Computed values

Q: What does r2SCAN give for a neutral barium vacancy (V_Ba) in Ba₂TlNbO₆ [R-3, rhombohedral] (40-atom cell, chemical potentials of the pure elements)?
A: The defect formation enthalpy ΔHf is 9.80 eV.

Task: estimate the SevenNet-0 (machine-learned potential) result for Nb₅Ru₆Pt [Immm, orthorhombic].
Answer: formation energy from the elements -0.26 eV per atom

Task: estimate the r2SCAN result for Ca₅Se₄Te(001) surface [I4/m, tetragonal] (thickness t = 9.0 Å).
Answer: electron affinity 2.37 eV

Q: What does r2SCAN give for CsKC₂N₁₀O₄ [P1, triclinic]?
A: The KCN₅O₂–CsCN₅O₂ mixing energy (Cc endmembers as reference) is 3.328 meV per atom.

Q: What does PBEsol give for a (11-20) thin film of In₄P₃As (approx. thickness: 10 Å, orientation: {110} (parent cubic basis), substitution: Sb for outermost As)?
A: The computed energy band gap is 0.89 eV.

Q: What does PBEsol give for a zinc dopant on a silver site (Zn_Ag) in AgInSe₂ (silver indium selenide) [R-3m, rhombohedral] (substitution level 1/7)?
A: The a-axis length is 3.942 angstrom, the c-axis lattice parameter is 19.25 angstrom, the average of the 6 shortest interatomic distances from the doping site is 2.706 angstrom and the ΔV_atom/V_atom is -0.369 %.

Q: What does PET-OMat-S (machine-learned potential) give for Mg4Zn4SeTe7 [Pmm2]?
A: The polycrystalline shear wave velocity is 1.938 km s⁻¹ and the θD^el is 205.1 K.

Task: estimate the r2SCAN result for a lead dopant on a tin site (Pb_Sn) in In₄Sn [C2/m, monoclinic] (substitution level 1/6).
Answer: substitutional energy 0.09 eV